Computed values

Crystal & Space group & Case & experiment & Method & Result \\
\hline
fluorite titanium(IV) oxide & Fm3̄m, #225 & - & TiO2 (phase not stated): formation enthalpy = -944 kJ/mol (298 K) & DFT (PBEsol) & formation energy per atom -2.9 eV per atom \\
Rb2PtC2 & P-3m1 & on the lattice of Cs2PtC2 & - & DFT (r2SCAN) & m_e* 0.28 m_0 \\
Zr₂InC MAX phase & - & (0001) biaxial strain, ε = +1.5% & - & vdW-DF-cx & DOS within ~0.2 eV of E_F 0.297 states/eV per atom \\
trigonal ordered ZnSe₀.₇₅Te₀.₂₅ & P3m1, #156 & - & - & GW (G0W0 from PBE) & theoretical band gap 1.4 eV \\
tetragonal Sr₃HfTiO₇ & I4mm, #107 & - & - & DFT (PBEsol) & hole effective mass (harmonic mean over directions) 1.387 m_0 \\
hexagonal ordered ScIn₀.₅Ga₀.₅O₃ & P6̄m2, #187 & - & - & MACE-MPA-0 (machine-learned potential) & min. optical phonon freq. at Γ (imag. as negative) -123.8 1/cm \\
Cu6S4SeTe & P3m1 & - & - & HSE06+D3(BJ)-ATM & theoretical band gap 0.0 eV \\
monoclinic ordered ZnGe₀.₅Si₀.₅N₂ & P2₁, #4 & (001) biaxial strain, ε = +1.5% & - & MACE-MPA-0 (machine-learned potential) & volume per atom 11 Å³/atom \\
rhombohedral LaLuAl₂O₆ & R32, #155 & - & - & DFT (PBEsol) & hole effective mass (harmonic mean over directions) 0.913 m_0 \\
monoclinic ordered Mg₀.₁₂₅Zn₀.₈₇₅O & Pm, #6 & uniaxial strain ∥ [010]: +1.6%, transverse dimensions constant & - & PET-OMat-S (machine-learned potential) & energy difference ΔE with respect to the unstrained lattice 1.828 meV/atom; uniaxial stress (tension positive) 2.965 GPa \\
CdTa2O6 & C2/m & - & - & DFT (PBEsol) & mass density 7.891 g/cm3; average nearest-neighbour interatomic distance 1.920 Å; cell length a 9.981 Å; cell length b 3.791 Å; c-axis length 7.059 Å; ∠(a, c) of the conventional cell 116.0 degrees \\
rhombohedral NaCrSe₂ & R3̄m, #166 & [0001]–[11̄00] shear strain: +4.5% & - & SCAN & theoretical band gap 1.3 eV \\